First-principles data

| Formula | Theory | Remark | Mass density [g/cc] | Young modulus [GPa] | Cation coordination number (mean) | Average bond length [Å] | ΔE_form [eV per atom] |
|---|---|---|---|---|---|---|---|
| amorphous ZnO–In2O3 (71 mol% ZnO, 29 mol% In2O3) | r2SCAN+rVV10 | a learned potential made the glass | 6.195 | 97.4 | 4.77 | 2.073 | -1.64 |